Calculated properties

Si dangling bond backed by Si_2O, with added OH, in the interface region of HfSiO₄ on a Si(001) substrate, top interface HfSiO₄/Si(001), no. 1, 0.7 Å on the Si side
functional: HISS
remark: one site in one model; shallow levels aren't counted; a lower structure may be missing
Fermi-level-independent charge state within the band gap of Si: 0.00 e

oxygen vacancy with an added fluorine atom near the interface of Al₂SiO₅ deposited on GaN(0001), Al₂SiO₅/GaN interface #2 (N-polar, (0001̄)), 1.1 Å on the amorphous Al₂SiO₅ side
functional: r2SCAN
remark: one site in one model; a lower structure may be missing; not checked against measurements
E_bind(F) referenced to F interstitial 2.7 Å deep in a-Al₂SiO₅, EF = EV of GaN, positive for binding: 1.85 eV
binding energy of F referenced to interstitial F (2.7 Å into the amorphous Al₂SiO₅), Fermi energy at mid-gap of GaN, positive = bound: 1.85 eV